DFT results

Mn2SbPb (P-6m2, hexagonal), +2% isotropic strain within the (0001) plane by PBEsol → net magnetic moment μ 1.61 μB per atom
AlGa3Au6Ni6 (P-6m2, hexagonal) by PBE → net magnetic moment μ 0.00 μB per atom
Pb4Fe3Ru (R3, rhombohedral) by LDA → net magnetic moment μ 0.84 μB per atom
HfVSe4 (P-3m1), +2% biaxial strain in the (0001) plane by LDA → net magnetic moment μ 0.18 μB per atom
CoCs3Br5 (I4/mcm, tetragonal), FM spin arrangement by PBEsol → net magnetic moment μ 0.33 μB per atom
FeOCl (P2/c, monoclinic), -0.5% [100] uniaxial strain by LDA → net magnetic moment μ 0.00 μB per atom
VTiO4 (Cmmm, orthorhombic), at the lattice parameters of TiNbO4 by PBE+rVV10L → net magnetic moment μ 0.17 μB per atom
MnS (R-3m, rhombohedral), -1.5% isotropic strain within the (10-10) plane by PBEsol → net magnetic moment μ 0.00 μB per atom